At the optB88-vdW//rev-vdW-DF2 level, scission of surface-bound C$_{2}$H$_{5}$ into surface-bound CH$_{3}$ and CH$_{2}$ on Ru(10$\bar{1}$5) (remark: not checked against measurements) shows a reaction energy (each species adsorbed separately) of -0.21 eV.

According to RPBE//rev-vdW-DF2, the splitting of surface-bound AlBr into adsorbed aluminum and bromine atoms on Mo(110) (remark: this method puts whole depositions too far uphill) has a reaction energy (each species adsorbed separately) of -0.11 eV.